DFT results

Crystal, Space group, System, Theory, Remark, Result
CeIrSb, Pnma, -, r2SCAN+SOC, doubtful: it includes the strain energy of another functional's geometry, formation energy per atom -0.96 eV per atom
La₅In₃, I4/mcm, "(101) slab, 11.0 Å film", r²SCAN, -, E_surf 0.83 J/m^2
Zr₂Te, C2/m, "(100) slab, 15.2 Å film", PBEsol, -, E_surf 0.90 J/m^2
Y₂MnSeS₃, R-3m, -, r²SCAN, doubtful: it includes the strain energy of another functional's geometry, formation energy per atom -1.98 eV per atom
La3GeS2, Immm, "(001) surface, 18.8 Å film", r²SCAN, -, WF 2.08 eV
PoS₂, Fm-3m, -, rSCAN, -, average DOS within approximately ±0.4 eV of the Fermi level 0.231 states/eV per atom
Heusler NbCo2Al, Fm-3m, "Ni substituting for Co, 1 in 16", optB88-vdW, doubtful: it includes the strain energy of another functional's geometry, substitution energy E_sub 0.22 eV
YAuCuSi₂, -, "(100) thin film, about 10 Å thick", PBEsol, -, lattice parameter along the a axis 4.033 angstrom; unit cell dimension b 10.20 angstrom; ⟨d_NN⟩ 2.503 angstrom; thickness d from the bottommost to the topmost atom 8.543 angstrom
Sc₃Pt₂, -, "(10-10) thin film, about 12 Å thick", HSE06, -, average DOS within approximately ±0.2 eV of the Fermi level 0.515 states/eV per atom
BeCd₂ZnS₄, R3m, "(11-20) slab, 9.6 Å film", HSE06, -, ⟨d_NN⟩ 2.290 angstrom; film thickness measured between the outermost atomic centers 8.728 angstrom; minimum interatomic distance 2.023 angstrom
AlB2-type HfB2, P6/mmm, "Li substituting for Hf, 1 in 8", r²SCAN, -, substitution energy E_sub 3.13 eV
VMoRu, P4/nmm, "(100) surface, 7.5 Å film", r2SCAN+D3(BJ), -, WF 3.86 eV
MoMnIrSi, F-43m, "(110) slab, 4.2 Å film", TM, doubtful, net magnetization 0.60 μB per atom
VNiGe, Pnma, "(001) slab, 14.0 Å film", HSE06, -, average DOS within approximately ±0.2 eV of the Fermi level 0.478 states/eV per atom
BaFe₂Se₄, I4/m, "(100) slab, 3.8 Å film", SevenNet-l3i5 (machine-learned potential), -, E_surf 0.16 J/m^2
Ge2Si2C, Imm2, "(100) surface, 7.1 Å film", HSE06, "doubtful: the cells may differ in a second way, such as a distortion that only some of them made, so their differences needn't come from the stated change", WF 4.36 eV
RhSbS₃, P2₁/m, "atomically thin sheet, 2 layers", rVV10, -, E_vac − E_CBM 5.08 eV
BaSrHgSn, F-43m, "Si dopant on a Sn site (Si_Sn), 1 in 8", HSE06, -, calculated largest gap near E_F 0.462 eV; calculated highest occupied to lowest unoccupied eigenvalue gap 0.462 eV
HfPt₂Ni, P4/mmm, "Sc dopant on a Hf site (Sc_Hf), 1 in 8", SOGGA, doubtful, average DOS within approximately ±0.4 eV of the Fermi level 0.259 states/eV per atom
cinnabar-type mercury selenide, -, "Bi dopant on a Hg site (Bi_Hg), 1 in 12", LDA, doubtful: it includes the strain energy of another functional's geometry, substitution energy E_sub 0.04 eV
NiCu₁₁Sn₄, Pmm2, "neutral Sn on the Cu site (Sn_Cu) (site 1 of 6), 32-atom cell, from the pure elements", PET-OMat-S (machine-learned potential), -, energy of formation 1.22 eV
Sc₆InS₄, P2₁/m, "neutral In self-interstitial (Inᵢ), 44-atom cell", r²SCAN, -, maximum change in position of a host atom 1.206 angstrom
Mn2Ni3Cu3, R32, -, PBEsol, -, average DOS within approximately ±0.4 eV of the Fermi level 0.752 states/eV per atom; spin polarisation of the electronic states near the Fermi level 9.83 %; largest on-site spin moment 3.293 μ_B
MgCu₂GeSe₄, I-42m, -, HSE06, -, "calculated direct gap E_g,dir 1.277 eV"
HfSe3, P21/m, "Si substituting for Se (site 1 of 3), 8.33% Si", HSE06, -, calculated highest occupied to lowest unoccupied eigenvalue gap 0.000 eV
Mg₅ZnGe₃O₁₂, P1, -, r²SCAN, -, "average high-frequency dielectric constant 2.748; n_avg (long-wavelength limit, mean over directions) 1.658"
HfPd₂Cu, -, "(100) thin film, about 8 Å thick ({110} on the underlying tetragonal axes)", PBEsol, -, WF 4.36 eV
Hf₂ZnC, Cmcm, "(001) slab, 8.9 Å film", vdW-DF3-opt1, -, WF 4.21 eV
BaCaZnIn, F-43m, "(110) slab, 8.3 Å film", PBEsol, -, WF 3.00 eV
dihafnium sulfide, P6₃/mmc, "(10-11) slab, 8.4 Å film", r²SCAN, -, E_surf 2.02 J/m^2
bcc gold, -, "substitutional Al dopant (Al_Au), 1 in 32", optPBE-vdW, -, average DOS within approximately ±0.4 eV of the Fermi level 0.300 states/eV per atom
Ir₃Co₅Ni₂, P3m1, "Au dopant on an Ir site (Au_Ir) (next to 9 Ir and 3 Ni), 11.1% Au", PBEsol, -, average DOS within approximately ±0.4 eV of the Fermi level 1.206 states/eV per atom; spin polarisation of the electronic states near the Fermi level -28.36 %; total spin moment m_s of the cell 30.04 μ_B; largest on-site spin moment 1.747 μ_B